| Compound | Symmetry | System | Theory | Remark | Result |
|---|---|---|---|---|---|
| Al4GaSb3Se3 | Pmm2 | - | GGA-PBEsol | doubtful | mean electron effective mass 0.16 electron masses |
| Sc2SiSe(010) surface | No. 63 | 10.4 Å slab | r²SCAN | - | surface energy 0.3 J/m² |